Computed values

## non-crystalline InGaZnO4 formed by cooling at 270 kelvin per picosecond, Zn atom (bonded to 4 O; 3.91 Å from the defect) at an O vacancy holding two H (charge 0; as two H on metals; the missing O was bonded to 2 In, 1 Ga and 1 Zn; nearest metals Ga at 1.8 Å, In at 2.2 Å, In at 2.3 Å, Zn at 2.3 Å and In at 3.6 Å)
LAK on r2SCAN geometries results
remark: such values missed their lab check; a learned potential made the glass
quadrupole coupling C_Q of ⁶⁷Zn: 27.9 MHz